Computed values

Within PBE, CrInO₃ in Pna2₁, no. 33 (+2.4% biaxial strain in the (100) plane) is found to have a lattice constant a of 5.316 Å, a lattice constant b of 5.414 Å, a lattice constant c of 7.802 Å, a density of 6.354 g/cm³, a mean distance to the nearest neighbour of 2.040 Å and a shortest distance from In to its first shell of neighbours of 2.159 Å.